Computed values

According to transition-state theory on r2SCAN+rVV10, the reaction SiMe3(NHSiMe3) → SiMe3* + NHSiMe3* (SiMe3(NHSiMe3) = hexamethyldisilazane) on bare TiN(100) (1.16 nm² cell, gas at 10 Pa) (remark: this method missed its lab check on sticking probabilities; crowded by its periodic images) has an Arrhenius activation energy referenced to the adsorbed state at 250 °C of 1.32 eV, a log10(ν / s⁻¹) of the reaction out of the adsorbed state at 250 °C of 11.4, a log10 of the surface reaction rate constant relative to the adsorbed state, k in s⁻¹, T = 250 °C of -1.3, a log10 of the backward rate constant (s⁻¹) at 250 °C of -1.1 and a log10 of the site-normalised forward rate (s⁻¹) at 250 °C, reverse step neglected of -6.9. At the transition-state theory on rev-vdW-DF2//r2SCAN+rVV10 level, the reaction O-H* + SiMe3Cl → O-SiMe3* + HCl (SiMe3Cl = chlorotrimethylsilane) on amorphous Al2O3 with 7.2 OH per nm² (1.11 nm² cell, gas at 10 Pa) (remark: this method missed its lab check on sticking probabilities; a lower path may exist; one patch of a glass that a learned potential made; other bonds change too; the slab has a lower form) shows an Arrhenius activation energy referenced to the adsorbed state at 250 °C of 0.53 eV, a log10 of the surface reaction rate constant relative to the adsorbed state, k in s⁻¹, T = 250 °C of 5.8, a log10 of the backward rate constant (s⁻¹) at 250 °C of 6.3 and a log10 of the reaction probability at 250 °C of -5.4. At the transition-state theory on rev-vdW-DF2//r2SCAN+rVV10 level, the reaction O-H* + HfCpCl3 → O-Hf(C5H5)Cl2* + HCl (HfCpCl3 = trichloro(cyclopentadienyl)hafnium) at a full inhibitor layer of acetic acid (bound by AcOH + OH* → C2H3O2* + H2O; 3.4 per nm²), less one molecule per cell, on amorphous SiO2 film surface with an areal OH density of 4.1/nm² (surface cell area 1.45 nm², p = 10 Pa) (remark: not checked against measurements; one patch of a glass that a learned potential made; the slab has a lower form; with estimated vibrations) shows an Arrhenius activation energy referenced to the adsorbed state at 250 °C of 0.66 eV, a log10 of the surface reaction rate constant relative to the adsorbed state, k in s⁻¹, T = 250 °C of 6.8, a log10 of the backward rate constant (s⁻¹) at 250 °C of 10.2, an Arrhenius activation energy for desorption of the gaseous product at 250 °C of 0.24 eV, a log10[k_des(product) (s⁻¹)] at 250 °C of 12.1 and a log10 of the reaction probability at 250 °C of -4.0. According to transition-state theory on r2SCAN+rVV10, the reaction Hthd → C11H19O2* + H* (by C-H scission; Hthd = 2,2,6,6-tetramethyl-3,5-heptanedione (enol)) on clean (0001) facet of Ru (surface cell area 1.57 nm², p = 10 Pa) (remark: this method missed its lab check on sticking probabilities) has an Arrhenius activation energy referenced to the adsorbed state at 250 °C of 0.39 eV, a log10(ν / s⁻¹) of the reaction out of the adsorbed state at 250 °C of 13.1, a log10 of the surface reaction rate constant relative to the adsorbed state, k in s⁻¹, T = 250 °C of 9.4, a log10 of the backward rate constant (s⁻¹) at 250 °C of 7.2 and a log10 of the reaction probability at 250 °C of 0.0.